Computed values

## rhombohedral Mg3SiB2O12C2 (R-3, no. 148)
r2SCAN meta-GGA results
shear modulus G: 93 GPa
modulus of elasticity: 231 GPa

## rhombohedral Cu3Ni5Mn2Gd2 (R3m, no. 160)
r2SCAN meta-GGA results
D_calc: 8.90 g/cm^3
energy relative to the most stable decomposition products: 34 meV per atom
cohesive energy E_c: 4.36 eV per atom
N(E_F): 0.53 per eV per atom